Computed values

crystal  symmetry  system  theory  remark  result
Pd grown pseudomorphically on Mo(100)  -  -  rev-vdW-DF2  the same calculation in r2SCAN+rVV10 missed its lab check on wetting  differential formation energy per atom of monolayer 1, unstrained bulk metal reference (wetting if negative) -0.83 eV; incremental formation energy per atom of layer 2 vs. unstrained bulk metal -0.13 eV; incremental formation energy per atom of layer 3 vs. unstrained bulk metal 0.19 eV; first-monolayer wetting energy per unit area relative to the bulk metal (negative = wetting) -1.33 J m⁻²; E_b(1 ML) = (E_slab + N E_atom − E_ML/slab)/N 4.85 eV; E_buried − E_overlayer per film atom, for the first monolayer under the top substrate layer 1.83 eV
RbCu₄S₃  P4/mmm  r2SCAN-relaxed structure  HSE06  -  mean Fermi velocity v_F 3.70 ×10⁵ m/s
the gas-phase reaction MoCl5 + Si(NH2)4 → Mo(NH2)Cl4 + SiCl(NH2)3  -  second reactant: a molecular model of an amino group; surface modeled: silicon nitride  transition-state theory with Eckart tunneling on ωB97M-V//ωB97X-D3(BJ)  not checked against measurements; a lower saddle may exist; overstated, as the saddle lies below the reactants  log10 of the bimolecular rate constant in cm³/(molecule·s) at 100 °C (high-pressure limit) -15.8; log10 of the bimolecular rate constant in cm³/(molecule·s) at 200 °C (high-pressure limit) -15.8; log10 of the bimolecular rate constant in cm³/(molecule·s) at 300 °C (high-pressure limit) -15.9; log10 of the bimolecular rate constant in cm³/(molecule·s) at 400 °C (high-pressure limit) -15.9
InGaZnO₄ (amorphous)  -  In atom (bonded to 6 O; 3.86 Å from the defect) at an O vacancy holding two H (charge 0; as two H on metals; the missing O was bonded to 2 Ga and 1 Zn; nearest metals Ga at 1.7 Å, Ga at 1.9 Å, Zn at 2.0 Å, Zn at 3.8 Å and In at 3.9 Å)  HSE06 on r2SCAN geometries  such values missed their lab check, which had only other elements; a learned potential made the glass; the sign means little, as η is near 1  ¹¹⁵In nuclear quadrupole coupling constant (C_Q) -228 MHz
alpha-AlF₃(112̄0)  -  reaction Al* + F* + Ga(NMe2)3(g) → Al(NMe2)* + GaF(NMe2)2(g) at a top Al atom (originally bonded to 5 F), 1.39 nm² supercell  rev-vdW-DF2//r2SCAN+rVV10  not checked against measurements  ΔE_rxn for the ligand-uptake step -0.08 eV
zirconium-doped, cation-deficient GaN, hexagonal BN-like polymorph with planarity enforced, 12.5% dopant and 4.17% compensating vacancies on cation sites  -  fully relaxed Ga₄₀Zr₆N₄₈ supercell, one special quasi-random structure  r2SCAN  not checked against measurements  total energy relative to the wurtzite structure 315.8 meV per formula unit
gas-phase dissociative electron attachment e⁻ + TeH(SMe) → TeH⁻ + SMe  -  -  PBE0-D3(BJ)//ωB97X-D3(BJ)  not checked against measurements  0 K thermochemical limit for the reaction 0.10 eV
β-Ga₂O₃  -  Hᵢ-S_O pair, charge state +1, 3-fold coordinated O site, C1 symmetry  RPBE at r2SCAN's lattice  the structure may be metastable in r2SCAN  H–O bond length at the defect 0.985 angstrom; d(H···O) from the defect H to the closest acceptor it faces 2.361 angstrom
gas-phase dissociation cyclohexene → C6H9 (SMILES [CH]1C=CCCC1) + H  -  -  PBE0-D3(BJ)//ωB97X-D3(BJ)  not checked against measurements  bond dissociation energy at 0 K 3.34 eV
bare Co(0001) surface  -  reaction Ru(tmm)(CO)3 → C7H5O3Ru* + H* (by C-H scission; Ru(tmm)(CO)3 = tricarbonyl(trimethylenemethane)ruthenium) at a full inhibitor layer of acetic acid (bound by AcOH → C2H3O2* + ½ H2; 6.8 per nm²), surface cell area 1.47 nm²  r2SCAN+rVV10  an unconfirmed saddle; the inhibitors move aside, over an unknown barrier  transition-state Bader charge of the reacting Co atom 0.21 e; transition-state Bader charge of the reacting C atom -0.40 e; transition-state Bader charge of the reacting H atom -0.14 e
monoclinic HfO2  P21/c  interstitial Ir, net spin 1 μB at charge 0 and 0 μB at charge -1, in a metastable form at charge 0  r2SCAN  one charge is never the lowest (negative U); the carrier changes its orbital on the way; the host also self-traps holes; from an extrapolated curve; such barriers missed their lab check, and real ones can be far lower  ΔE_b for hole capture, q = -1 (classical, from potential energy curves along the configuration coordinate) 0.65 eV
bilayer van der Waals heterostructure of SnSe₂ on GaSe in the antiparallel AbbA BaC configuration  -  sites labeled bottom to top, uppercase for anions and lowercase for cations, strained to the same lattice parameter  rev-vdW-DF2  not checked against measurements  VB edge position relative to E_vac on the upper side -5.921 eV; CBM vs. vacuum (top surface) -5.466 eV